The (001) face of alpha-Rb2Te (space group Pnma) (10.9 Å slab) was studied in WC, where its electron affinity (EA) equals 0.90 eV. In the lab, Rb2Te (phase not stated) shows an electron affinity of 0.5 eV.

The (001) surface of CuPdBiSe3 (space group P212121) (13.3 Å film) was studied in PBEsol, where its electron affinity (EA) equals 4.71 eV.